DFT results

| Compound | Space group | System | Method | Remark | Result |
|---|---|---|---|---|---|
| Hf₂IrAl₃ | P6₃/mmc | neutral Al_Ir center, 36-atom cell | r2SCAN-L | - | average DOS within approximately ±0.4 eV of the Fermi level 0.728 states/eV per atom |
| Y₂ScRh₃ | - | (010) film, about 14 Å thick ({110} on the underlying cubic axes), with Pt for the outermost Rh | GGA-PBEsol | doubtful | average DOS within approximately ±0.2 eV of the Fermi level 0.454 states/eV per atom |
| Cd₆S₂SeTe₃ | Cm | - | GGA-PBEsol | - | theoretical widest band gap in the vicinity of the Fermi level 0.327 eV; theoretical energy gap between occupied and unoccupied states 0.327 eV |
| Ca3Pd4Sn2 | C2/m | (010) surface, 6.8 Å film | HISS | - | electron work function 3.52 eV |
| Sc6Ru5Ge | Immm | - | HSE | - | average DOS within approximately ±0.4 eV of the Fermi level 0.311 states/eV per atom |
| B2 FeAl | - | Hf_Fe center, 1 in 16 | GGA-PBEsol | - | lattice parameter a 2.878 Å; ⟨d⟩ from the doped site to its 8 NNs 2.673 Å; ΔV_atom/V_atom 3.511 % |
| Rh3AuZn4 | Pmmm | Ag substituting for Au, 1 in 4 | HSE | - | average DOS within approximately ±0.4 eV of the Fermi level 0.239 states/eV per atom |
| Au₂Ag | Cmcm | (100) facet, 10.2 Å film | OFR2 | doubtful: it includes the strain energy of another functional's geometry | surface formation energy 1.10 J m-2 |
| MgSc₃Ru₂Ir₂Zn₄ | Cm | - | r²SCAN | - | average nearest-neighbor distance around Mg (CN = 12) 2.854 Å; average nearest-neighbor distance around Sc (CN = 12) 2.858 Å |
| RhAl₃ | P4₂/mnm | Ir_Rh center, 1 in 8 | GGA-PBEsol | - | average DOS within approximately ±0.4 eV of the Fermi level 0.231 states/eV per atom |
| Rh₂Te | P31m | neutral Te_Rh center (4-fold site), 27-atom cell, Rh-rich | r2SCAN+SOC | doubtful: it includes the strain energy of another functional's geometry | formation energy 2.55 eV |
| Sc₂Cu₂Zn₃ | C2/m | (100) facet, 4.2 Å film | LDA | - | electron work function 3.31 eV |
| In3GaAl4N8 | Cm | - | B3LYP | - | theoretical widest band gap in the vicinity of the Fermi level 2.773 eV; theoretical energy gap between occupied and unoccupied states 2.773 eV |
| HgPH₃ | P2₁/m | sheet, 1 layer | HSE | - | theoretical direct band gap 3.363 eV |
| Sn₃Si₅C₆Ge₂ | R3m | - | HSE | doubtful: it includes the strain energy of another functional's geometry | formation energy 0.42 eV per atom |
| Pt3Ni5 | R3m | Ag substituting for Ni (site 3 of 5), 20% Ag | r²SCAN | - | average DOS within approximately ±0.4 eV of the Fermi level 0.797 states/eV per atom; electron spin polarization in an energy window around E_F -55.49 %; total spin magnetic moment of the cell 4.15 μB; maximum site-projected spin moment 1.065 μB |
| NaH₄O₂I | P1̄ | Se_I center, 1 in 6 | r²SCAN | - | substitution energy E_sub 2.32 eV |
| Rb₂HOCl | P2₁/m | (010) facet, 4.4 Å film | HSE | - | EA 1.14 eV |
| Au₄InSn₅ | C2/m | Ag_Au center (next to 2 In and 4 Sn), 1 in 20 | HSE | - | average DOS within approximately ±0.4 eV of the Fermi level 0.331 states/eV per atom |
| BaCa₂RuFe₂O₉ | P3m1 | - | PBEsol+U | doubtful: it includes the strain energy of another functional's geometry | mixing energy relative to Ba₃RuFe₂O₉ and Ca₃RuFe₂O₉ in the P3̄m1 structure 10.26 meV per atom |
| LaOsGe₃ | I4mm | Sn_Ge center (6-fold site), 6.67% Sn | r²SCAN | - | lattice parameter a 4.474 Å; unit-cell edge length c 10.26 Å; ⟨d⟩ from the doped site to its 2 NNs 2.602 Å; ΔV_atom/V_atom 1.775 % |
| ZnAlGaSiAs₄ | I4̄ | - | rSCAN | - | atomic volume 22.2 Å³ per atom |
| NiSiO₃ | C2/c | (001) facet, 7.3 Å film | optB88-vdW | doubtful: the cells may differ in a second way, such as a distortion that only some of them made, so their differences needn't come from the stated change | EA 5.81 eV |
| Ta5WC6 | C2/m | neutral Ta vacancy (site 2 of 3), 36-atom cell, from the pure elements | r²SCAN | doubtful | formation energy 2.92 eV |